{"formula": "CsRbAu2", "sg": "R-3m, #166", "xc": "PBE", "calculated least direct gap [eV]": 2.28}